{"formula": "YGa2", "sg": "P6/mmm", "xc": "RPBE", "average DOS within approximately ±0.4 eV of the Fermi level [states/eV per atom]": 0.408}